DFT results

transition-state theory on HSE06-D3(BJ)//r2SCAN+rVV10 run on H-capped germanium (100)-(2×1) surface, one H on each atom of the dimers, SiHCl3 adsorbed, simulation cell cross-section 1.28 nm² (remark: not checked against measurements) finished: log10 of the rate constant of molecular desorption in s⁻¹ (150 °C) = 11.8, log10 of the rate constant of molecular desorption in s⁻¹ (250 °C) = 12.6
transition-state theory on optB88-vdW//r2SCAN+rVV10 run on clean (110) facet of Mo, H2 adsorbed on a full inhibitor layer of HCOOH (bound by HCOOH → CHO2* + ½ H2; 7.2 per nm²), simulation cell cross-section 1.54 nm² (remark: r2SCAN+rVV10 missed its lab check on layers' densities and losses) finished: log10 of the rate constant of molecular desorption in s⁻¹ (150 °C) = 12.7, log10 of the rate constant of molecular desorption in s⁻¹ (250 °C) = 12.8, log10 of the rate constant of molecular desorption in s⁻¹ (350 °C) = 12.8, log10 of the rate constant of molecular desorption in s⁻¹ (450 °C) = 12.9
transition-state theory on optB88-vdW//r2SCAN+rVV10 run on clean (110) facet of W, dicarbonyl(methylcyclopentadienyl)(nitrosyl)molybdenum adsorbed on a full inhibitor layer of butanethiol (bound by BuSH → C4H9S* + ½ H2; 6.1 per nm²), simulation cell cross-section 1.48 nm² (remark: not checked against measurements; with estimated vibrations) finished: log10 of the rate constant of molecular desorption in s⁻¹ (150 °C) = 12.3
transition-state theory on rev-vdW-DF2//r2SCAN+rVV10 run on methylated a-SiO2 slab modeling SiOCH, bearing 2.8 Si-CH3 groups and 1.4 OH groups per nm², bis(N,N'-diisopropylacetamidinato)cobalt adsorbed on a full inhibitor layer of (dimethylamino)trimethylsilane (bound by SiMe3(NMe2) + H* → SiC3H9* + C2H7N; 0.7 per nm²), simulation cell cross-section 1.45 nm² (remark: not checked against measurements; one patch of a glass that a learned potential made; the slab may have a lower form; with estimated vibrations) finished: log10 of the rate constant of molecular desorption in s⁻¹ (150 °C) = 12.5
transition-state theory on r2SCAN+rVV10 run on bare TiN(100) slab, tricarbonyl(trimethylenemethane)ruthenium adsorbed on a full inhibitor layer of octylphosphonic acid (bound by OctPO3H2 → PC8H18O3* + ½ H2; 5.0 per nm²), less one molecule per cell,, simulation cell cross-section 1.78 nm² (remark: not checked against measurements; its electronic state is in doubt; with estimated vibrations) finished: log10 of the rate constant of molecular desorption in s⁻¹ (150 °C) = 12.4
transition-state theory on r2SCAN+rVV10 run on clean (0001) facet of Ru, H2O adsorbed on a full inhibitor layer of 1-octanethiol (bound by OctSH → C8H17S* + ½ H2; 5.7 per nm²), simulation cell cross-section 1.57 nm² (remark: this method missed its lab check on layers' densities and losses) finished: log10 of the rate constant of molecular desorption in s⁻¹ (150 °C) = 12.9
transition-state theory on optB88-vdW//r2SCAN+rVV10 run on amorphous Al2O3 with 7.2 OH per nm² plus the O-MoOF3* groups left by O-H* + MoOF4 → O-MoOF3* + HF, H2 adsorbed, simulation cell cross-section 1.11 nm² (remark: not checked against measurements; one patch of a glass that a learned potential made; the slab has a lower form) finished: log10 of the rate constant of molecular desorption in s⁻¹ (350 °C) = 13.1, log10 of the rate constant of molecular desorption in s⁻¹ (450 °C) = 13.1
transition-state theory on ωB97M-V//r2SCAN+rVV10 run on amorphous Si3N4 with 4.3 NH2 and 4.3 NH per nm², tetrakis(dimethylamido)hafnium adsorbed on a full inhibitor layer of octylphosphonic acid (bound by OctPO3H2 + NH2* → PC8H18O3* + NH3; 4.3 per nm²), less one molecule per cell,, 1.16 nm² cell (remark: not checked against measurements; one patch of a glass that a learned potential made; the reference layer relaxed to a lower form; the slab has a lower form; with estimated vibrations) finished: log10 of the rate constant of molecular desorption in s⁻¹ (150 °C) = 11.3, log10 of the rate constant of molecular desorption in s⁻¹ (250 °C) = 12.9
transition-state theory on rev-vdW-DF2//r2SCAN+rVV10 run on amorphous Ta2O5 with 4.7 OH per nm² plus the O-MoOF3* groups left by O-H* + MoOF4 → O-MoOF3* + HF, H2 adsorbed, simulation cell cross-section 1.27 nm² (remark: not checked against measurements; one patch of a glass that a learned potential made; the precursor's own reaction is doubtful; the slab has a lower form) finished: log10 of the rate constant of molecular desorption in s⁻¹ (150 °C) = 12.4, log10 of the rate constant of molecular desorption in s⁻¹ (250 °C) = 12.4, log10 of the rate constant of molecular desorption in s⁻¹ (350 °C) = 12.3, log10 of the rate constant of molecular desorption in s⁻¹ (450 °C) = 12.3
transition-state theory on optB88-vdW//r2SCAN+rVV10 run on chlorinated monoclinic HfO2(-111), with 2.3 terminal Cl and 6.9 bridging Cl per nm², tricarbonyl(trimethylenemethane)ruthenium adsorbed, 1.31 nm² cell (remark: not checked against measurements; includes the strain of a crowded layer) finished: log10 of the rate constant of molecular desorption in s⁻¹ (150 °C) = 10.8, log10 of the rate constant of molecular desorption in s⁻¹ (250 °C) = 12.0, log10 of the rate constant of molecular desorption in s⁻¹ (350 °C) = 12.8
transition-state theory on optB88-vdW//r2SCAN+rVV10 run on clean (100) facet of Cu, HfCl4 adsorbed on a full inhibitor layer of butanethiol (bound by BuSH → C4H9S* + ½ H2; 5.9 per nm²), simulation cell cross-section 1.01 nm² (remark: not checked against measurements; with estimated vibrations) finished: log10 of the rate constant of molecular desorption in s⁻¹ (150 °C) = 12.4
transition-state theory on rev-vdW-DF2//r2SCAN+rVV10 run on Si(100)-(2×1), with one H on each dimer atom, carrying the product of Si-H* + Ru(C6H6)(chd) → Si-Ru(C6H6)(chd·H)*, H2 adsorbed, 1.18 nm² cell (remark: not checked against measurements) finished: log10 of the rate constant of molecular desorption in s⁻¹ (150 °C) = 12.4, log10 of the rate constant of molecular desorption in s⁻¹ (250 °C) = 12.4, log10 of the rate constant of molecular desorption in s⁻¹ (350 °C) = 12.4, log10 of the rate constant of molecular desorption in s⁻¹ (450 °C) = 12.4